AM05 run on CuBiSF2 (110) (Cmcm, no. 63), d_slab = 14.7 Å finished: VBM depth below vacuum = 5.52 eV
GGA-PBEsol run on HgI2, Cd substituting for Hg in a sheet, 1 in 8 finished: VBM depth below vacuum = 6.38 eV
DFT-LDA run on CsRbH2Cl4 (I422), (100) surface, 7.2 Å film finished: VBM depth below vacuum = 7.24 eV
GGA-PBEsol run on CdHg2Se2Te (110) (Cmc2_1, no. 36), d_slab = 13.2 Å finished: VBM depth below vacuum = 5.26 eV
r2SCAN meta-GGA run on Li2SrAg2P2 (R-3m), (10-11) surface, 11.0 Å film finished: VBM depth below vacuum = 3.56 eV
HSEsol run on AgBr, (110) film, approx. thickness 14 Å, Na instead of the outermost Ag finished: VBM depth below vacuum = 5.45 eV
HSE12 run on HgSnS (P3m1), (11-20) surface, 7.9 Å film finished: VBM depth below vacuum = 5.13 eV
DFT-LDA run on CsRbO (11-20) (R3m, no. 160), d_slab = 4.1 Å finished: VBM depth below vacuum = 2.35 eV
r2SCAN meta-GGA run on Ca2LaTaO6 (010) (C2/m, no. 12), d_slab = 11.7 Å finished: VBM depth below vacuum = 5.58 eV
HSE06 hybrid DFT run on ordered Mg0.75Zn0.25O (100) (Imm2, no. 44), d_slab = 8.7 Å finished: VBM depth below vacuum = 6.08 eV
r2SCAN meta-GGA run on Zr2N2O (100) (I4/mmm, no. 139), d_slab = 8.0 Å finished: VBM depth below vacuum = 4.88 eV
r2SCAN+D4+SOC run on ordered In0.75Ga0.25Te0.125Se0.875 (Cm, no. 8), sheet, 2-layer stack (remark: doubtful) finished: VBM depth below vacuum = 5.61 eV
HSE12s+SOC run on Al2B2N3As (010) (Cm, no. 8), d_slab = 6.6 Å (remark: doubtful: this k-mesh is coarse for a metal) finished: VBM depth below vacuum = 4.86 eV
DFT-LDA run on ordered Ga0.25Al0.75As0.5Sb0.5 (11-20) (P3m1, no. 156), d_slab = 4.2 Å finished: VBM depth below vacuum = 5.45 eV
rVV10 run on HfS2 (R-3m), sheet, 3 layers finished: VBM depth below vacuum = 6.51 eV
r2SCAN+D3(BJ) run on PtNiS4 (P2/m, no. 10), sheet, 2-layer stack finished: VBM depth below vacuum = 5.84 eV